DFT results

We ran PBE+D3(BJ) on a two-dimensional crystal of SnSSe (Cm) (2-layer) and found that its hole effective mass m_h* harmonically averaged over directions is 0.353 m₀.
When AgMg2GaS4 (Pmn21) is calculated with r2SCAN (remark: doubtful), the hole effective mass m_h* harmonically averaged over directions is 1.727 m₀.
When a two-dimensional crystal of indium(II) sulfide (P6_3/mmc) (2-layer) is calculated with r2SCAN+D3(BJ), the hole effective mass m_h* harmonically averaged over directions is 4.877 m₀.
When MnNiAs2O6 (R3m) is calculated with WC (remark: doubtful), the hole effective mass m_h* harmonically averaged over directions is 0.591 m₀.
We ran PBE on CdZn4S5 (I-4m2) and found that its hole effective mass m_h* harmonically averaged over directions is 0.359 m₀, its shear modulus (VRH average) is 28.40 GPa, its E_VRH is 74.55 GPa, its c11 is 111.8 GPa and its c12 is 30.64 GPa.
We ran rVV10 on a two-dimensional crystal of alpha-germanium monoselenide (Pnma) (number of layers: 1) and found that its hole effective mass m_h* harmonically averaged over directions is 0.267 m₀.
When Ba2MnO3 (C2/c) is calculated with PBE (remark: not the ground state; doubtful), the hole effective mass m_h* harmonically averaged over directions is 3.828 m₀.
When Y2AsPO8 (I-4m2) is calculated with PBE, the hole effective mass m_h* harmonically averaged over directions is 3.518 m₀.
When YScAlInN4 (Pmm2) is calculated with PBEsol (remark: doubtful), the hole effective mass m_h* harmonically averaged over directions is 0.566 m₀.
We ran PBE on ScInAl2N4 (R-3m) and found that its hole effective mass m_h* harmonically averaged over directions is 0.693 m₀, its shear modulus (VRH average) is 135.2 GPa, its E_VRH is 333.6 GPa, its c11 is 414.6 GPa and its c12 is 125.1 GPa.
We ran PBE+D3(BJ) on a sheet of WSSe (P-3m1) (3 layers) and found that its hole effective mass m_h* harmonically averaged over directions is 0.680 m₀.
We ran PBE on KRb3Pd6Te8 (C2) and found that its hole effective mass m_h* harmonically averaged over directions is 0.738 m₀ and its mixing energy relative to Rb2Pd3Te4 and K2Pd3Te4 in the Fddd structure is 0.612 meV/atom.
When SnSiO4 (C2) is calculated with PBE+D3(BJ) (remark: doubtful), the hole effective mass m_h* harmonically averaged over directions is 5.870 m₀.
We ran PBEsol on Na3LiNb4O12 (R3) (remark: doubtful) and found that its hole effective mass m_h* harmonically averaged over directions is 3.327 m₀.
We ran r2SCAN+rVV10 on Ca2Ti2O5S (Amm2) and found that its hole effective mass m_h* harmonically averaged over directions is 0.990 m₀.
When hafnium zirconate (I4_1/a) is calculated with PBE (remark: doubtful), the hole effective mass m_h* harmonically averaged over directions is 1.587 m₀.
When a two-dimensional crystal of Sb2Ge3O9 (P6_3/m) (2-layer) is calculated with r2SCAN+rVV10, the hole effective mass m_h* harmonically averaged over directions is 1.959 m₀.
When lithium zinc antimonide (F-43m) is calculated with PBEsol+D3(BJ), the hole effective mass m_h* harmonically averaged over directions is 0.124 m₀.
We ran LDA on Zr2TiSi3O12 (P2) (remark: doubtful) and found that its hole effective mass m_h* harmonically averaged over directions is 2.226 m₀.
When ScGe2SbSe5 (P3m1) is calculated with LDA, the hole effective mass m_h* harmonically averaged over directions is 1.119 m₀.
We ran PBE on Ga2Te2S (Cc) (remark: doubtful) and found that its hole effective mass m_h* harmonically averaged over directions is 0.814 m₀.
We ran PBEsol on Mg3ZnCd2Te6 (Cm) and found that its hole effective mass m_h* harmonically averaged over directions is 0.255 m₀, its shear modulus (VRH average) is 13.90 GPa, its E_VRH is 37.39 GPa, its highest Γ-point phonon frequency of the simulation cell is 256.6 1/cm, its mixing energy relative to MgCdTe2 and MgZnTe2 in the R3m structure is -2.253 meV/atom and its Voigt-Reuss-Hill Poisson ratio ν_VRH is 0.345.
We ran PBEsol on Y2AlGaO6 (R-3) and found that its hole effective mass m_h* harmonically averaged over directions is 1.062 m₀ and its highest Γ-point phonon frequency of the simulation cell is 735.0 1/cm.
We ran PBE+D3(BJ) on a sheet of YInSSe2 (R3m) (2 layers) and found that its hole effective mass m_h* harmonically averaged over directions is 0.569 m₀.